At the r2SCAN level, SrSc2S4 in Cmcm shows an elastic constant (C11) of 148 GPa, an elastic constant (C12) of 44.9 GPa, an elastic constant (C13) of 41.4 GPa, an elastic constant (C22) of 117 GPa, an elastic constant (C23) of 57.9 GPa and an elastic constant (C33) of 121 GPa.